Calculated properties

r²SCAN+rVV10 run on (101) surface of α-cristobalite SiO2 with 4.9 Q³ silanols per nm², reaction O-H* + TiF4 → O-TiF3* + HF (first ligand exchange), 1.63 nm² supercell finished: TS bond length of the new H-F bond = 1.40 Å, TS bond length of the new Ti-O bond = 2.01 Å, saddle-point distance R(O···H) of the bond broken in the reaction = 1.05 Å, saddle-point distance R(Ti···F) of the bond broken in the reaction = 1.91 Å, lower bound on the imaginary frequency of the transition state = 245 1/cm